Computed values

Compound; Symmetry; Case; Theory; Electron work function [eV]
Hf4TiZn5 intermetallic; P4/mmm; (110) surface, d_slab = 6.8 Å; GGA-PBEsol; 4.4
Hf3RhCu2; -; (110) film, about 9 Å thick ({110} on the underlying cubic axes), with Au for the outermost Cu; GGA-PBEsol; 4.2
HfZrAg intermetallic; P4/nmm; (100) surface, d_slab = 6.2 Å; r²SCAN; 3.4
ZrTiCu intermetallic; P4/nmm; (100) surface, d_slab = 6.1 Å; r2SCAN+rVV10; 3.5